## Zr2Ni2In [Cmmm], (110) facet, 3.8 Å film
r2SCAN+rVV10 results
work function: 3.65 eV

## Mg2CdS2Se [Cmc2_1], (100) facet, 6.2 Å film
PBEsol results
EA: 3.43 eV

## Nb2TaMo6 [C2/m]
PET-OMat-S (machine-learned potential) results
compression modulus: 227 GPa

## V2NiPt3Si6 [Fmm2]
optPBE-vdW results
D(E) averaged from about 0.4 eV below to about 0.4 eV above EF: 0.648 states/eV per atom
spin polarization around the Fermi energy: 39.73 %
largest atomic spin magnetic moment: 0.676 μ_B

## Ta3NbMo2 [P4/mmm], (110) facet, 6.8 Å film
r2SCAN results
E_surf: 2.76 J/m2

## Au5In2 [C2/c], (001) facet, 3.8 Å film
AM05 results
remark: doubtful: it includes the strain energy of another functional's geometry
E_surf: 1.06 J/m2

## copper(I) telluride [Cmcm]
r2SCAN+D3(BJ) results
a: 4.073 Å
lattice constant b: 14.22 Å
length of lattice vector c: 3.955 Å
mass density: 7.385 g/cm³
mean distance to the closest neighbouring atom: 2.502 Å
average layer spacing d_avg: 7.110 Å
measured: Cu2Te (hexagonal, P6/mmm): density = 7.27 g/cm³

## BaNiGa2 [Cmcm], (001) facet, 3.5 Å film
HSE06 results
remark: doubtful: the k-mesh, or the interpolation on it, may be too coarse
work function: 2.97 eV

## vanadium diboride, slab cut parallel to the (10-11) plane, about 8 Å thick
mBEEF results
D(E) averaged from about 0.2 eV below to about 0.2 eV above EF: 0.311 states/eV per atom

## TiFeSi [P-62m], neutral Ti vacancy defect (v(Ti)), 27-atom cell
r2SCAN results
average outward relaxation of the first-neighbor shell around the defect: -0.064 Å
largest displacement of a host atom: 0.264 Å

## SrScPt2In [I-4m2], neutral Sc vacancy defect (v(Sc)), 25-atom cell, from the pure elements
optB88-vdW results
remark: doubtful: it includes the strain energy of another functional's geometry
E_f: 1.88 eV

## Rh3Co7 [Amm2]
r2SCAN results
compression modulus: 233 GPa